Calculated properties

Formula; Symmetry; Case; Functional; Remark; Formation energy [eV]
monoclinic ordered Sc₀.₈₇₅Al₀.₁₂₅N; C2/m; neutral N-site vacancy (site 3 of 4), 32-atom cell, chemical potentials of the pure elements; r²SCAN; doubtful: it includes the strain energy of another functional's geometry; 4.1
WC-type tantalum carbide; -; neutral H interstitial, 36-atom supercell, Ta-rich conditions; PET-MAD-S 1.6 (machine-learned potential); -; -0.4
trigonal W₂SSeTe₂; P3m1; neutral H interstitial, 24-atom cell, chemical potentials of the pure elements; r²SCAN; doubtful: it includes the strain energy of another functional's geometry; 1.0
α-copper(I) tetrachloroaluminate; -; neutral Cu-site vacancy, 24-atom cell, chemical potentials of the pure elements; r²SCAN; -; 0.5
PdNiSi4; R-3m; neutral Si-on-Pd antisite, 24-atom cell, from the pure elements; PET-OMat-S (machine-learned potential); doubtful: it relaxed to a cell whose proportions differ from the given one's by over 8%; 1.9
tetragonal Li₄PbSe₂I₂; P4/mmm; neutral Pb-site vacancy, 36-atom cell, chemical potentials of the pure elements; PBE; doubtful: it includes the strain energy of another functional's geometry; 2.4
orthorhombic TiTaO₄; Cmmm; neutral antisite Ti on the Ta sublattice, 24-atom cell, chemical potentials of the pure elements; PBEsol; -; -1.5
monoclinic In₂GaAlSb₄; Pm; neutral Al-site vacancy, 32-atom cell, chemical potentials of the pure elements; PBEsol; doubtful; 1.6